First-principles data

AgSn2Se3 in P-3m1
functional: r2SCAN+rVV10
width of the transparency window above the lowest plasmon: 0.00 eV
width of the photon-energy interval showing hyperbolic behaviour: 0.00 eV
C* (CIE L*C*h): 7
CIELAB L*: 73
CIE a*: 6
CIELAB b*: -2

Sr5Hg2 in C2/c
functional: DFT-r2SCAN
width of the transparency window above the lowest plasmon: 0.00 eV
width of the photon-energy interval showing hyperbolic behaviour: 0.00 eV
C* (CIE L*C*h): 1
CIELAB L*: 79
CIE a*: 1
CIELAB b*: 0.0

SrHf3N4 in R-3m
functional: DFT-r2SCAN
width of the transparency window above the lowest plasmon: 0.46 eV
width of the photon-energy interval showing hyperbolic behaviour: 0.07 eV
C* (CIE L*C*h): 69
CIELAB L*: 78
CIE a*: 13
CIELAB b*: 68

AlB2-type ScB2
functional: DFT-r2SCAN
width of the transparency window above the lowest plasmon: 0.00 eV
width of the photon-energy interval showing hyperbolic behaviour: 0.00 eV
CIELAB L*: 69
CIE a*: -4
CIELAB b*: -4.1
smallest eigenvalue of the plasma frequency tensor: 5.32 eV

CaBi3O6 in R-3
functional: DFT-r2SCAN
width of the transparency window above the lowest plasmon: 0.13 eV
width of the photon-energy interval showing hyperbolic behaviour: 1.14 eV
C* (CIE L*C*h): 2
CIELAB L*: 47
CIE a*: -1
CIELAB b*: 1.7

Ba4SI3 in P2/c
functional: r2SCAN+rVV10
width of the transparency window above the lowest plasmon: 2.19 eV
width of the photon-energy interval showing hyperbolic behaviour: 0.00 eV
C* (CIE L*C*h): 62
CIELAB L*: 60
CIE a*: 17
CIELAB b*: 59

La4TaN5 in I4
functional: DFT-r2SCAN
width of the transparency window above the lowest plasmon: 0.00 eV
width of the photon-energy interval showing hyperbolic behaviour: 0.00 eV
C* (CIE L*C*h): 10
CIELAB L*: 47.7
CIE a*: -1
CIELAB b*: -10

KNd2S3 in P6_3/mmc
functional: DFT-r2SCAN
width of the transparency window above the lowest plasmon: 0.16 eV
width of the photon-energy interval showing hyperbolic behaviour: 1.00 eV
C* (CIE L*C*h): 24
CIELAB L*: 53
CIE a*: 14
CIELAB b*: 20

K2NiF4-type Ba2RuO4
functional: DFT-r2SCAN
width of the transparency window above the lowest plasmon: 0.00 eV
C* (CIE L*C*h): 16
CIELAB L*: 45
CIE a*: -7
CIELAB b*: -14
smallest eigenvalue of the plasma frequency tensor: 0.30 eV

CaSb3O6 in R-3
functional: r2SCAN+rVV10
remark: only of the mean ε
width of the transparency window above the lowest plasmon: 0.00 eV

rock-salt ScSe in Fm-3m
functional: DFT-r2SCAN
width of the transparency window above the lowest plasmon: 0.00 eV
width of the photon-energy interval showing hyperbolic behaviour: 0.00 eV
C* (CIE L*C*h): 70
CIELAB L*: 72.8
CIE a*: 6
CIELAB b*: 70

Li3H2 in R-3m
functional: r2SCAN+rVV10
width of the transparency window above the lowest plasmon: 0.63 eV
width of the photon-energy interval showing hyperbolic behaviour: 1.00 eV
C* (CIE L*C*h): 41
CIELAB L*: 47
CIE a*: 40
CIELAB b*: 12

Zr4TiN5 in I4/m
functional: DFT-r2SCAN
width of the transparency window above the lowest plasmon: 0.00 eV
width of the photon-energy interval showing hyperbolic behaviour: 0.00 eV
C* (CIE L*C*h): 18
CIELAB L*: 93
CIE a*: -2
CIELAB b*: 18

Bi6TaO12 in R-3
functional: r2SCAN+rVV10
width of the transparency window above the lowest plasmon: 0.00 eV
width of the photon-energy interval showing hyperbolic behaviour: 0.24 eV
C* (CIE L*C*h): 4
CIELAB L*: 48
CIE a*: -2
CIELAB b*: -4

Pr3SbTe2 in C2/m
functional: r2SCAN+rVV10
width of the transparency window above the lowest plasmon: 0.00 eV
width of the photon-energy interval showing hyperbolic behaviour: 0.00 eV
C* (CIE L*C*h): 12
CIELAB L*: 56
CIE a*: -7
CIELAB b*: -10

In4As3Te in I-42m
functional: r2SCAN+rVV10
width of the transparency window above the lowest plasmon: 0.87 eV
width of the photon-energy interval showing hyperbolic behaviour: 0.00 eV
C* (CIE L*C*h): 9
CIELAB L*: 62
CIE a*: -4
CIELAB b*: -8

LiSc4O5 in I4/m
functional: r2SCAN+rVV10
width of the transparency window above the lowest plasmon: 3.26 eV
width of the photon-energy interval showing hyperbolic behaviour: 0.00 eV
C* (CIE L*C*h): 6
CIELAB L*: 91
CIE a*: -1
CIELAB b*: 6

Ho3TlN in Pm-3m
functional: DFT-r2SCAN
width of the transparency window above the lowest plasmon: 0.25 eV
width of the photon-energy interval showing hyperbolic behaviour: 0.00 eV
C* (CIE L*C*h): 7
CIELAB L*: 79
CIE a*: 2
CIELAB b*: 7

TbS2 in P4/nmm
functional: r2SCAN+rVV10
width of the transparency window above the lowest plasmon: 0.00 eV
width of the photon-energy interval showing hyperbolic behaviour: 1.95 eV
C* (CIE L*C*h): 44
CIELAB L*: 71
CIE a*: 8
CIELAB b*: 43

ScZrOs2 in Fm-3m
functional: DFT-r2SCAN
width of the transparency window above the lowest plasmon: 0.00 eV
width of the photon-energy interval showing hyperbolic behaviour: 0.00 eV
C* (CIE L*C*h): 6
CIELAB L*: 78
CIE a*: -5
CIELAB b*: 2

GaTa4Te4Se4 in F-43m
functional: DFT-r2SCAN
width of the transparency window above the lowest plasmon: 0.00 eV
width of the photon-energy interval showing hyperbolic behaviour: 0.00 eV
C* (CIE L*C*h): 5
CIELAB L*: 63
CIE a*: 5
CIELAB b*: -1